DFT results

| formula | space group | case | theory | remark | result |
|---|---|---|---|---|---|
| BaBF$_5$ | Pmn2$_1$, No. 31 | - | r2SCAN+rVV10 | - | density 4.35 g/cm³; energy above competing phases -9 meV/atom; cohesive energy 5.55 eV/atom |
| Ir$_3$Fe | Pm$\bar{3}$m, No. 221 | - | r2SCAN | - | net magnetic moment 0.00 μB per atom |
| Pb$_7$Cu$_9$Ho$_8$ | Fmm2, No. 42 | no spin | r2SCAN | - | formation energy -0.41 eV per atom |
| In$_2$AsTe$_3$ | Immm, No. 71 | (010) face | RPBE | relaxed again to a volume 9% larger than its try's | adsorption energy of CO by RPBE -0.02 eV; adsorption energy of COOH by RPBE 0.27 eV; adsorption energy of CO less that of COOH by RPBE -0.29 eV |
| TmLiSiO$_4$ | Pnma, No. 62 | - | derived from HSE06, and from the study of self-trapping (r2SCAN, with the carrier's self-interaction removed), with any spin-orbit correction | 4f levels left out | calculated band gap, with any spin-orbit shift, less the depth of the self-trapped hole's level 4.22 eV |
| Ga$_7$Cu$_8$SbO$_{16}$ | P1, No. 1 | - | r2SCAN | - | bulk modulus 91 GPa |
| Mo$_2$NbTi$_2$ | R$\bar{3}$m, No. 166 | (20$\bar{2}$5) face | r2SCAN | - | surface energy 2.60 J/m² |
| V$_3$Si (trivanadium silicide) | P4$_2$/n, No. 86 | (101) face | r2SCAN | - | surface energy 2.44 J/m² |